Computed values

PBEsol gives TbAg2Si2 [No. 139] a density of electronic states g(E) within roughly 0.4 eV on either side of the Fermi level of 1.464 states/eV per atom, a degree of spin polarisation around EF of -83.68 % and a largest single-site spin moment (m_max) of 5.835 Bohr magnetons.
PBEsol predicts that the neutral V_Mg defect (next to 3 Ag, 1 Mg and 12 Zn) in Mg3AgZn8 [No. 156] (36 atoms per supercell) has a density of electronic states g(E) within roughly 0.4 eV on either side of the Fermi level of 0.252 states/eV per atom.